## Ti2IrGe5 (titanium iridium germanide) in #21
DFT-HSE06 results
theoretical electronic band gap: 0.00 eV

## BaSe2 (barium selenide) in #15
DFT-r2SCAN results
theoretical electronic band gap: 1.05 eV

## CaPdTe in F-43m
B1WC results
theoretical electronic band gap: 0.95 eV

## Sr2AuO2Cl in R-3m
DFT-HSE06 results
theoretical electronic band gap: 3.90 eV